Computed values

According to G0W0@ωB97X-D3(BJ)//ωB97X-D3(BJ), gaseous TeMe(CF3) (name: methyl(trifluoromethyl)tellurium) (remark: not checked against measurements) has a binding energy of occupied level 14 (counted from the highest, with levels of like energy grouped) of 40.6 eV.
According to ωB97M-V/SMD//B3LYP-D4, hydrolytic Si–C scission aided by NH3(aq) in the Si(OH)2F-CH3 cluster representing a low-k SiCOH dielectric (extra explicit waters: 3, etchant: 1 M, mechanism: associative) (remark: this method missed its lab check) has a Gibbs energy of the reactant complex relative to the separated reactants (25 °C) of 16.7 kJ/mol, a Gibbs energy of the first transition state relative to the separated reactants (Si-O forms and H transfer, 25 °C) of 50.5 kJ/mol, a Gibbs energy of the intermediate relative to the separated reactants (adduct, 25 °C) of 33.5 kJ/mol, a Gibbs energy of the second transition state relative to the separated reactants (Si-C breaks and H transfer, 25 °C) of 153.8 kJ/mol and a Gibbs energy of the product complex relative to the separated reactants (25 °C) of -75.6 kJ/mol.
According to G0W0@ωB97X-D3(BJ)//ωB97X-D3(BJ), gaseous MnO3 (name: manganese trioxide) (remark: not checked against measurements) has a binding energy of occupied level 1 (counted from the highest, with levels of like energy grouped) of 12.2 eV, a binding energy of occupied level 2 (counted from the highest, with levels of like energy grouped) of 12.2 eV, a binding energy of occupied level 3 (counted from the highest, with levels of like energy grouped) of 12.5 eV, a binding energy of occupied level 4 (counted from the highest, with levels of like energy grouped) of 12.9 eV, a binding energy of occupied level 5 (counted from the highest, with levels of like energy grouped) of 13.3 eV and a binding energy of occupied level 6 (counted from the highest, with levels of like energy grouped) of 13.6 eV.
At the r²SCAN with half a core hole level, an O atom (neighbours Ga at 1.87 Å (which has 4 O), Ga at 1.88 Å (4 O), Zn at 1.91 Å (4 O)) in a-InGaZnO4 at a low density of 4.75 g/cm³ (no defects, quench #5, broadening = 1 eV, energy calibrated to expt. ZnO peak) (remark: such values missed their lab check; a learned potential made the glass) shows an onset of the O K-edge absorption (where the cross-section reaches 0.25 Mb) of 532.72 eV, a centroid of the O K-edge absorption (over 528 to 548 eV) of 539.17 eV, a peak energy of the O K-edge absorption (1st of 2 peaks) of 535.6 eV and a peak energy of the O K-edge absorption (2nd of 2 peaks) of 537.8 eV.
According to r²SCAN+rVV10, an anatase TiO2 supercell of 12 formula units containing 4 V substituted for Ti and 1 Ti vacancy (lowest-energy configuration found, zero stress, space group P1) (remark: not checked against measurements) has a mean bond length of Ti of 1.941 Å, an effective coordination number of Ti of 5.9, a mean bond length of V of 1.762 Å and an effective coordination number of V of 4.
At the DFT (r2SCAN) level, the Nb(Hf)–F(O) complex in monoclinic hafnium dioxide (most favourable atomic arrangement for each defect charge) (remark: the supercell may bias an open shell's anisotropy; not checked against measurements) shows a slope of the formation energy with tensile biaxial strain in the (001) plane (charge +1, Fermi level at the valence band top) of 27 meV/% and a slope of the formation energy with tensile strain under uniaxial stress along [100] (charge +1, Fermi level at the valence band top) of 29 meV/%.
At the ωB97M-V//ωB97X-D3(BJ) level, the gas-phase dissociation WCl5(py)⁻ → WCl4(py)⁻ + Cl (py: pyridine) (remark: not checked against measurements) shows a dissociation energy at 0 K of 3.89 eV.
At the DFT (r2SCAN) level, polar orthorhombic (Pca21) Hf0.25Zr0.75O2 with Mg on 3.12% of the cation sites and compensating vacancies on 1.56% of the O sites (stress-free, one quasi-random Zr24Hf7MgO63 cell, single domain, axis 1 the long one and 3 along the polarization as counted from fluorite) (remark: not checked against measurements) shows a piezoelectric constant e33 of -1.28 C/m², a piezoelectric constant e31 of -1.78 C/m², a piezoelectric constant e32 of -1.73 C/m², a piezoelectric constant e15 of -0.29 C/m² and a piezoelectric constant e24 of 0.68 C/m².
At the transition-state theory on r²SCAN+rVV10 level, the etch step (*O)3Si(OH) + HF(g) → (*O)3SiF + H2O(g) (HF replacing OH) on amorphous SiO2 surface with an OH density of 4.1 nm⁻² (starting geometry around one Si atom: Si-O bonds of 1.60, 1.63, 1.64 and 1.64 Å, in a cell of 1.45 nm²) (remark: this method missed its lab check on barriers; one patch of a glass that a learned potential made; one site of one small amorphous model; the surface is metastable, as it has a lower form) shows a log10 of the rate constant of crossing the barrier in s⁻¹ (from the adsorbed state, 25 °C) of -9.0, a log10 of the rate constant of crossing the barrier in s⁻¹ (from the adsorbed state, 250 °C) of 0.1 and a log10 of the rate constant of crossing the barrier in s⁻¹ (from the adsorbed state, 600 °C) of 4.9.
At the r²SCAN molecular dynamics level, the Al PKA in aluminum arsenide (AlAs) (F-43m) (PKA bonded to 4 As, 144-atom supercell, T = 0 K, recoil about 3° off [100] and 53° from the direction to a bonded neighbor, impact parameter 1.8 Å with the As atom 4.3 Å ahead, single trajectory at a PKA energy of 24.8 eV) shows a potential energy over the perfect crystal's (at 405.93 fs) of 12.54 eV, a potential energy over the perfect crystal's (at 610.46 fs) of 10.83 eV and a potential energy over the perfect crystal's (at 912.38 fs) of 9.56 eV.
At the r²SCAN+rVV10 on rev-vdW-DF2 geometries level, an ordered monolayer of the phosphonic acid C6H6F9O3P (R-PO(OH)2 → RPO3H* + H*, R = 1H,1H,2H,2H-perfluorohexyl, H* on a surface anion) on unmodified AlN (10-10) surface (remark: this kind of calculation missed its lab check; at one density or more, protons moved, so the layer isn't quite the equation's product) shows a packing density with the lowest energy per molecule (out of 2.16, 2.59 and 3.24) of 2.16 molecules/nm².
According to rev-vdW-DF2, the reaction COH* → OH* + C* on Al-terminated Ni2Al3(10-11) (remark: not checked against measurements) has a reaction energy (each species adsorbed separately) of -2.29 eV.
According to HSE06 on r²SCAN geometries, an O atom (bonded to 2 In and 1 Ga; 3.24 Å from the defect) (the lower in coupling of 2 such) at an O vacancy (charge +2; the missing O was bonded to 1 In and 2 Ga; nearest metals In at 2.4 Å, Ga at 2.9 Å, In at 3.3 Å, Ga at 3.4 Å and Ga at 3.5 Å) in amorphous In-Ga oxide (In:Ga = 1:1) (remark: such values missed their lab check; a learned potential made the glass; includes a lasting rearrangement of the glass) has a quadrupole coupling C_Q of ¹⁷O of 5.79 MHz.
According to optB86b-vdW on r²SCAN geometries, Au impurity in titanium diboride (TiB2) (P6/mmm) (Δμ_i ≤ 0 and vacancy E_f ≥ 0 as the only bounds on the rich limits, no limits from other compounds) (remark: not checked against measurements; may not be converged with the cell's size; this route is in doubt) has an equilibrium activation energy of diffusion as an interstitial, from its most stable site (Ti-rich) of 8.75 eV and an equilibrium activation energy of diffusion as an interstitial, from its most stable site (B-rich) of 9.76 eV.
According to HSE06 on r²SCAN geometries, Zn_Ga at the Ga core of the 90° Shockley partial dislocation in gallium antimonide (GaSb) (F-43m) (Burgers vector 1/6⟨112⟩, line along ⟨110⟩, glide plane (111), core structure: glide set, with the double-period reconstruction, one defect per 17.3 Å of line) (remark: not checked against measurements; includes the potential of a charged line, which depends on the cell; an electronic state is unsure) has a transition level above the bulk valence band (+1/-1, at the core) of 0.34 eV.
At the DFT (r2SCAN) level, Pd on Nb's site in Nb4N3 (I4/mmm) (the lowest of the inequivalent sites) (remark: not checked against measurements) shows a solution energy (against bulk Pd and bulk Nb) of 2.47 eV.